Calculated properties

DFT-r2SCAN run on CoSi2 (#225), bound P–vacancy pair, with the vacancy on the Si site, (remark: not checked against measurements) finished: log₁₀ c_v for 50% P trapping at 100 °C (c_v in vacancies per host atom) = -47.1, log₁₀ c_v for 50% P trapping at 400 °C (c_v in vacancies per host atom) = -26.0, log₁₀ c_v for 50% P trapping at 800 °C (c_v in vacancies per host atom) = -16.2
RPBE on rescaled r²SCAN geometries run on Ni3Si (Pm-3m), P trapped at a vacancy of Si (remark: not checked against measurements; the small cell strains the interstitial, raising its energy) finished: log₁₀ c_v for 50% P trapping at 100 °C (c_v in vacancies per host atom) = -69.8, log₁₀ c_v for 50% P trapping at 400 °C (c_v in vacancies per host atom) = -38.8, log₁₀ c_v for 50% P trapping at 800 °C (c_v in vacancies per host atom) = -24.4
r²SCAN+rVV10 on rescaled r²SCAN geometries run on ZrSi2 (Cmcm), P trapped at a vacancy of Si, the lowest of the inequivalent Si sites (remark: not checked against measurements) finished: log₁₀ c_v for 50% P trapping at 100 °C (c_v in vacancies per host atom) = -54.2, log₁₀ c_v for 50% P trapping at 400 °C (c_v in vacancies per host atom) = -30.0, log₁₀ c_v for 50% P trapping at 800 °C (c_v in vacancies per host atom) = -18.8